First-principles data

DFT (r2SCAN) gives the (20-21) surface of Zr2TlN (P63/mmc) a surface energy of 1.48 J/m2. DFT (r2SCAN) predicts that GeNb3S6 (P63/mcm) has a resistivity at 300 K of a square wire 8 nm wide in r2SCAN, with any correction for spin-orbit coupling of 82.3 μΩ cm, a Drude lifetime of the electrons at 300 K in r2SCAN, with any correction for spin-orbit coupling of 10.1 fs, a phonon-limited resistivity at 77 K by Ziman's formula in r2SCAN, with any correction for spin-orbit coupling of 12.60 μΩ cm, a plasma energy in r2SCAN, with any correction for spin-orbit coupling of 2.33 eV, a rise of the phonon-limited resistivity with temperature at 300 K in r2SCAN, with any correction for spin-orbit coupling of 0.376 % per K and a ratio of the highest to the lowest resistivity by direction of 15.43. DFT (r2SCAN) gives MgCd₄O₅ (I4̄) a shear modulus of 21 GPa and a Young's modulus of 60 GPa. DFT (r2SCAN) predicts that a CuTaO₃(111̄) slab (C2/m) has a surface energy of 0.79 J/m2. r2SCAN+rVV10 predicts that Cd3TeSe2 (Cc) has a calculated band gap of 0.99 eV. HSE06 with spin-orbit coupling where it matters, averaged at 300 K, over all directions gives AgCd₂GaO₄ (I4̄2m) a mean hole mass in HSE06 of 2.99 mₑ. DFT (r2SCAN) predicts that Hf5ZnSnSb2 (Cmcm) has a volume of 20.3 Å³/atom. DFT (r2SCAN) gives LaPdCd (P6̄2m) a mean ε2 of the transitions between bands from 800 to 2500 nm of 36.3, a mean absorption of a small sphere in water from 700 to 1350 nm of 6.3 μm² per μm³ and a mean absorption of a small sphere in water from 400 to 700 nm of 22.4 μm² per μm³. DFT (r2SCAN) gives AuCd₃ (P6₃cm) a density of 10.65 g/cm³, an energy above competing phases of -16 meV/atom, a cohesive energy of 1.83 eV/atom and a states at Fermi level of 0.20 per eV per atom. Experiment gives it a density of 10.88 g/cm³ (Cu3P type, X-ray density, X-ray diffraction). r2SCAN+U+rVV10 predicts that CaMoO₃ (Pnma) has an energy above competing phases of -22 meV/atom. r2SCAN+rVV10 predicts that the (100) surface of Ag2HgSiSe2S2 (C2) has an ionization energy of 5.21 eV. DFT (r2SCAN) gives an AgRuO₄(103) slab (I4₁/a) a surface energy of 0.42 J/m2.